{"formula": "La3NiAl5", "sg": "P-62m", "case": "Sn substituting for Al (6-fold site), 10% Sn", "xc": "DFT-PBEsol", "electronic density of states near the Fermi level (within about 0.4 eV) [states/eV per atom]": 0.658}
{"formula": "hexagonal NiTiSc", "sg": "P6̄2m", "xc": "hybrid DFT (HSE06)", "electronic density of states near the Fermi level (within about 0.4 eV) [states/eV per atom]": 0.500}
{"formula": "AlB2-type TiB2", "sg": "P6/mmm", "case": "Sr substituting for Ti, 1 in 8", "xc": "hybrid DFT (HSE06)", "electronic density of states near the Fermi level (within about 0.4 eV) [states/eV per atom]": 0.145}
{"formula": "ScZr9In2", "sg": "P4/mmm", "case": "Cd substituting for In, 1 in 8", "xc": "DFT (LDA)", "electronic density of states near the Fermi level (within about 0.4 eV) [states/eV per atom]": 1.143}
{"formula": "tetragonal BiIn", "sg": "P4/nmm", "case": "Au_In defect, 1 in 16", "xc": "hybrid DFT (HSE06)", "electronic density of states near the Fermi level (within about 0.4 eV) [states/eV per atom]": 0.317}
{"formula": "monoclinic SnNi₈Mg₃", "sg": "Cm", "xc": "HISS", "electronic density of states near the Fermi level (within about 0.4 eV) [states/eV per atom]": 0.528}
{"formula": "rhombohedral RhLa₂Se", "sg": "R3̄m", "case": "Cl_Se defect, 1 in 7", "xc": "N12", "electronic density of states near the Fermi level (within about 0.4 eV) [states/eV per atom]": 0.594}
{"formula": "tetragonal GaZnAg₆", "sg": "P4/mmm", "xc": "GAM", "electronic density of states near the Fermi level (within about 0.4 eV) [states/eV per atom]": 0.277}
{"formula": "HfTaGe", "sg": "I4/mmm", "case": "Si substituting for Ge, 1 in 10", "xc": "r2SCAN+rVV10", "electronic density of states near the Fermi level (within about 0.4 eV) [states/eV per atom]": 0.413}
{"formula": "monoclinic ordered Mo₀.₇₅W₀.₂₅Pt₂", "sg": "C2/m", "xc": "TM", "electronic density of states near the Fermi level (within about 0.4 eV) [states/eV per atom]": 0.579}
{"formula": "V3Cr", "sg": "P4/mmm", "case": "Nb substituting for V (14-fold site), 1 in 24", "xc": "DFT-PBEsol", "electronic density of states near the Fermi level (within about 0.4 eV) [states/eV per atom]": 1.316}
{"formula": "tetragonal ZnSr₄", "sg": "I4/mmm", "xc": "r2SCAN+SOC", "electronic density of states near the Fermi level (within about 0.4 eV) [states/eV per atom]": 1.038}
{"formula": "Ba2Au4GaGe3", "sg": "P-4m2", "case": "neutral Ba vacancy, 30-atom cell", "xc": "DFT (r2SCAN)", "remark": "doubtful: the average over energy may be far from the value at the Fermi level itself, and can even change the other way", "electronic density of states near the Fermi level (within about 0.4 eV) [states/eV per atom]": 0.472}
{"formula": "monoclinic Ga₃Ag₈", "sg": "C2/m", "xc": "optB88-vdW", "electronic density of states near the Fermi level (within about 0.4 eV) [states/eV per atom]": 0.283}
{"formula": "trigonal InFe₂Ba₃O₉", "sg": "P3̄m1", "case": "Mn_Fe defect, 1 in 4", "xc": "HISS", "electronic density of states near the Fermi level (within about 0.4 eV) [states/eV per atom]": 0.058, "DOS spin polarization near EF [%]": 97.90, "net spin magnetisation per cell [μB]": 13, "largest single-site spin moment (m_max) [μB]": 3.616}
{"formula": "tetragonal Ta₂Se", "sg": "P4/nmm", "xc": "rMS-RPBEl", "electronic density of states near the Fermi level (within about 0.4 eV) [states/eV per atom]": 0.582}